Mg4PbSiO8 (F-43m), (111) plane strained biaxially by +2%; GGA-PBEsol; calculated smallest direct gap 1.531 eV
AgIr3Ni2 (P3m1); RPBE; volume 14.3 Å³ per atom
Cs2SeBr6 (Fm-3m); DFT-LDA (remark: doubtful: it includes the strain energy of another functional's geometry); formation energy -1.27 eV per atom
Ca2BeF6 (Immm); GGA-PBEsol; calculated smallest direct gap 6.022 eV
YCrSeO6 (P-31c); PBE+U; formation energy -2.32 eV per atom
TlGeI3 (Pm-3m); GGA-PBEsol; volume 37.6 Å³ per atom
Bi2MoN2O2 (P-6m2), at 2.5 gigapascals; HSE; calculated band gap 0.00 eV
NiO (P4/mmm), keeping the SnO lattice; vdW-DF-C09; magnetic moment 0.60 μB per atom